{"formula": "Mg16S15Te", "sg": "I-43m", "xc": "r²SCAN", "maximum longitudinal piezoelectric constant e_33 [C m⁻²]": 0.33, "maximum longitudinal piezoelectric strain coefficient [pC/N]": 5.4, "maximum longitudinal piezoelectric voltage coefficient [mV m/N]": 90.5, "largest shear component of the piezoelectric tensor d_ij [pC/N]": 9.3, "hydrostatic piezoelectric coefficient d_h [pC/N]": 0.0, "max. k_t² [%]": 1.9}